Calculations on adsorbed CF₂ on Co(0001) with rev-vdW-DF2 yield a shortest bond from adsorbate C to surface Co of 1.93 Å and a longest F-C bond length within the adsorbate of 1.38 Å.